DFT results

formula & symmetry & case & theory & remark & result \\
\hline
CoSn2 (cobalt distannide) & I4/mcm, No. 140 & (101) surface plane, 8.2 Å thick film & r²SCAN+rVV10 & - & specific surface energy 1.01 J m⁻² \\
B2 LuAu & Pm-3m & (110) surface, 15.0 Å film & PBE & - & D(E) averaged from about 0.2 eV below to about 0.2 eV above E_F 0.626 states/eV per atom \\
ReSTe & P6_3mc, No. 186 & two-dimensional structure, 4-layer stack & PBE+D3(BJ) & - & D(E) averaged from about 0.2 eV below to about 0.2 eV above E_F 0.795 states/eV per atom \\
HfTiBN & R3m & Se substituting for B, 14.3% Se & PBEsol & - & D(E) averaged from about 0.4 eV below to about 0.4 eV above E_F 0.263 states/eV per atom \\
Al2PAs & R3m & (11-20) surface, 13.8 Å film & PW91 & - & ionization energy 5.52 eV \\
Ag2AlGaO4 & P2/m, No. 10 & - & LAK & doubtful: it includes the strain energy of another functional's geometry & energy of mixing ΔE_mix (reference states: AgGaO2 and AgAlO2, both in space group R-3m) 7.702 meV/atom \\
Pt3Hg & Pm-3m, No. 221 & (111) surface plane, 11.6 Å thick film & r²SCAN+rVV10 & - & D(E) averaged from about 0.2 eV below to about 0.2 eV above E_F 0.959 states/eV per atom \\
Zn2SnGeO6 & R3, No. 146 & - & r2SCAN & doubtful: it includes the strain energy of another functional's geometry & formation energy from the elements -1.72 eV per atom \\
CdMgZn2O4 & Pm, No. 6 & - & PBEsol & doubtful & mean electronic dielectric constant ε_∞ 5.275; direction-averaged n(0) 2.297 \\
CdO (cadmium oxide) & F-43m, No. 216 & (110) surface plane, 14.2 Å thick film & r2SCAN & - & ionization energy 5.86 eV \\
CaZrPt6 & P4/mmm, No. 123 & point defect V_{Ca}×, 32 atoms per supercell, pure elements as reference & PBE & - & formation energy E_f 3.59 eV \\
SrGa4 & I4/mmm, No. 139 & (100) surface plane, 4.4 Å thick film & PET-OMAD-S (machine-learned potential) & - & specific surface energy 0.70 J m⁻² \\